Computed values

- HfGeSi4N8 (Pm, monoclinic): MACE-MPA-0+D3(BJ) (machine-learned potential) (remark: doubtful: the cell is unstable against strain in DFT) VRH shear modulus G 61.09 GPa, E_Hill 166.3 GPa
- Ge3C (P63mc, hexagonal), (10-10) facet, thickness t = 12.5 Å: r²SCAN+rVV10 (remark: doubtful: it includes the strain energy of another functional's geometry) surface formation energy 0.62 J/m^2
- Ga3PAs2 (Imm2, orthorhombic), (010) facet, thickness t = 12.0 Å: HSE06 theoretical band gap 1.72 eV
- TiNb2TaC4 (titanium niobium tantalum carbide) (P2/m, monoclinic), neutral missing Nb atom (site 1 of 2), 32-atom supercell, referenced to the pure elements: MACE-MPA-0 (machine-learned potential) ΔEf 5.24 eV
- AuScO2 (gold scandium oxide) (P63/mmc, hexagonal), (10-10) facet, thickness t = 13.9 Å: PBEsol surface formation energy 0.79 J/m^2
- HfTiN (hafnium titanium nitride) (Cmmm, orthorhombic), (010) facet, thickness t = 7.5 Å: PBEsol surface formation energy 2.83 J/m^2
- FePt2Ni (Pmmm): MACE-MPA-0 (machine-learned potential) (remark: without LO-TO splitting) highest optical phonon frequency at Γ 207 cm-1
- TiSSe, nanosheet: r2SCAN electron affinity χ 5.73 eV
- Li4AuCuSb2 (R3m), (11-20) surface, 11.3 Å film: PET-MAD-S 1.6 (machine-learned potential) surface formation energy 0.54 J/m^2
- ScAlAs2 (scandium aluminum arsenide) (R-3m, rhombohedral), (11-20) facet, thickness t = 3.8 Å: optB86b-vdW ionization energy 4.98 eV
- Pb3Cd2S3Te2 (R3m, rhombohedral): PBEsol E_form -0.42 eV per atom
- magnesium germanium nitride (MgGeN2) (R-3m, rhombohedral): PBEsol V/N 9.5 Å³ per atom